DFT results

Task: estimate the PBEsol+DMFT result for the cobalt nitride Co8N in #225.
Answer: maximum PM-phase persistent d-shell moment 1.295 μB, instantaneous d-shell moment (maximum over sites) 1.782 μB and quasiparticle mass enhancement factor m*/mb 2.586

Q: What does PBEsol+DMFT give for intermetallic V4Cr in #166?
A: The maximum PM-phase persistent d-shell moment is 0.282 μB, the instantaneous d-shell moment (maximum over sites) is 1.964 μB and the quasiparticle mass enhancement factor m*/mb is 1.297.

Task: estimate the PBEsol+DMFT result for the zirconium nickel phosphide Zr2NiP in #38.
Answer: maximum PM-phase persistent d-shell moment 0.052 μB, instantaneous d-shell moment (maximum over sites) 1.036 μB and quasiparticle mass enhancement factor m*/mb 1.073

Q: What does PBEsol+DMFT give for Ta3MnS8 in R-3m?
A: The maximum PM-phase persistent d-shell moment is 3.844 μB and the instantaneous d-shell moment (maximum over sites) is 3.975 μB.

Q: What does PBEsol+DMFT give for Ru3Al5 in I4mm?
A: The maximum PM-phase persistent d-shell moment is 0.108 μB, the instantaneous d-shell moment (maximum over sites) is 1.459 μB and the quasiparticle mass enhancement factor m*/mb is 1.119.

Task: estimate the PBEsol+DMFT result for intermetallic TiAu2 in #129.
Answer: maximum PM-phase persistent d-shell moment 0.123 μB, instantaneous d-shell moment (maximum over sites) 1.654 μB and quasiparticle mass enhancement factor m*/mb 1.140

Q: What does PBEsol+DMFT give for C4Si3Ti in #160 (P = 4 GPa)?
A: The maximum PM-phase persistent d-shell moment is 0.000 μB and the instantaneous d-shell moment (maximum over sites) is 1.468 μB.

Q: What does PBEsol+DMFT give for Ni2Ag2SnSb in P4mm (on the lattice of Ag2Au2SnSb)?
A: The maximum PM-phase persistent d-shell moment is 0.259 μB, the instantaneous d-shell moment (maximum over sites) is 0.999 μB and the quasiparticle mass enhancement factor m*/mb is 1.741.

Q: What does PBEsol+DMFT give for the hafnium titanium carbide HfTi2C2 in #166?
A: The maximum PM-phase persistent d-shell moment is 0.110 μB, the instantaneous d-shell moment (maximum over sites) is 1.533 μB and the quasiparticle mass enhancement factor m*/mb is 1.106.

Q: What does PBEsol+DMFT give for Heusler ScPd2In in Fm-3m?
A: The maximum PM-phase persistent d-shell moment is 0.013 μB, the instantaneous d-shell moment (maximum over sites) is 0.712 μB and the quasiparticle mass enhancement factor m*/mb is 1.011.

Q: What does PBEsol+DMFT give for WNi2 in Immm?
A: The maximum PM-phase persistent d-shell moment is 0.029 μB, the instantaneous d-shell moment (maximum over sites) is 1.046 μB and the quasiparticle mass enhancement factor m*/mb is 1.203.

Q: What does PBEsol+DMFT give for rhodium aluminide (RhAl) in #123?
A: The maximum PM-phase persistent d-shell moment is 0.034 μB, the instantaneous d-shell moment (maximum over sites) is 1.121 μB and the quasiparticle mass enhancement factor m*/mb is 1.070.

Task: estimate the PBEsol+DMFT result for NiPdZn2As2 in P-4m2 (-0.75% uniaxial strain along [100]).
Answer: maximum PM-phase persistent d-shell moment 0.038 μB, instantaneous d-shell moment (maximum over sites) 0.950 μB and quasiparticle mass enhancement factor m*/mb 1.102

Q: What does PBEsol+DMFT give for Co2PSiY in #107?
A: The maximum PM-phase persistent d-shell moment is 0.304 μB, the instantaneous d-shell moment (maximum over sites) is 1.383 μB and the quasiparticle mass enhancement factor m*/mb is 1.547.

Q: What does PBEsol+DMFT give for intermetallic VZn2 in #191 (same cell size and shape as VCu2)?
A: The maximum PM-phase persistent d-shell moment is 1.314 μB, the instantaneous d-shell moment (maximum over sites) is 2.296 μB and the quasiparticle mass enhancement factor m*/mb is 2.367.

Q: What does PBEsol+DMFT give for intermetallic Nb2Cr3Mo in #166?
A: The maximum PM-phase persistent d-shell moment is 0.312 μB, the instantaneous d-shell moment (maximum over sites) is 2.031 μB and the quasiparticle mass enhancement factor m*/mb is 1.270.